First-principles data

With rVV10, we obtain for a neutral S interstitial in WTiSn2S8 (C2/m) (24-atom cell) (remark: doubtful: the cell's symmetry or starting geometry may have kept it from a lower structure) a DOS near EF (about ±0.4 eV) of 0.412 states/eV per atom.
With PBEsol, we obtain for a Ba substitutional on Ti (Ba_Ti) (6-fold site) in alpha-Ti₃C₂Si (1 in 24) a DOS near EF (about ±0.4 eV) of 0.346 states/eV per atom.
With r²SCAN, we obtain for a Mn substitutional on Ni (Mn_Ni) in NiAs-type nickel polonide (1 in 16) a DOS near EF (about ±0.4 eV) of 0.612 states/eV per atom, a spin polarization near the Fermi level of -1.51 %, a total magnetic moment per cell of 4.128 Bohr magnetons and a largest single-site spin moment (m_max) of 4.072 Bohr magnetons.
Calculations on Pb substituting for Ga in GaAl5 (P-3m1) (1 in 4) with MS2 yield a DOS near EF (about ±0.4 eV) of 0.417 states/eV per atom.
With HSEsol, we obtain for Ge substituting for Sn (site 2 of 2) in CdSn3Se4 (P4/mmm) (1 in 12) (remark: doubtful: the cells may differ in a second way, such as a distortion that only some of them made, so their differences needn't come from the stated change) a DOS near EF (about ±0.4 eV) of 0.027 states/eV per atom.
With r²SCAN, we obtain for a neutral Mo-on-Ir antisite in MoCr4Ir (F-43m) (24-atom cell) a DOS near EF (about ±0.4 eV) of 1.023 states/eV per atom.
With r2SCAN+SOC, we obtain for Si11C3 (Cm) a DOS near EF (about ±0.4 eV) of 0.116 states/eV per atom.
Calculations on the neutral Sr self-interstitial (Srᵢ) in Sr₂AuGa₄Ge₃ (strontium gold gallium germanide) (P-4m2) (40-atom cell) with vdW-DF2 yield a DOS near EF (about ±0.4 eV) of 0.331 states/eV per atom.
Calculations on the La-Y-Ru-Pd compound LaYRuPd (F-43m) with HISS yield a DOS near EF (about ±0.4 eV) of 0.418 states/eV per atom.
Calculations on the Ag-Au-Sn compound AgAuSn₈ (C222) with SCAN yield a DOS near EF (about ±0.4 eV) of 0.405 states/eV per atom.
With HISS, we obtain for the Sr-Mg-Al compound SrMg₆Al₂ (P4/mmm) a DOS near EF (about ±0.4 eV) of 0.369 states/eV per atom.
Calculations on a Cr substitutional on Fe (Cr_Fe) in hexagonal iron monogermanide (1 in 18) with r²SCAN yield a DOS near EF (about ±0.4 eV) of 0.546 states/eV per atom, a spin polarization near the Fermi level of -5.74 % and a largest single-site spin moment (m_max) of 2.498 Bohr magnetons.